α-quartz SiO2, interstitial Cu adjacent to O-site S, charge 0, spin 1/2, about C1 symmetry, nucleus: O with 2 Si at 1.61 to 1.63 Å, 3.4 Å from the atom with the most spin by r2SCAN on HSE06 geometries (remark: this charge is never the stable one) -> nuclear quadrupole coupling constant of ¹⁷O -5.07 MHz, site spin magnetisation (Voronoi-cell integration) 0.016 electrons
hydroxyl-terminated monoclinic HfO2(-111) with 2.3 terminal and 2.3 bridged OH per nm², band of the bend of OH bonded to two Hf (the 3rd highest in wavenumber of 3 such; one mode per cell) at the reacting site before the step O-H* + O-HfCl3* → (O)2HfCl2* + HCl (earlier: HfCl4 binds at O-H and loses Cl as HCl), 1.3 nm² cell by rev-vdW-DF2 (remark: not checked against measurements) -> IIR per cell (E ⊥ surface) 64 km/mol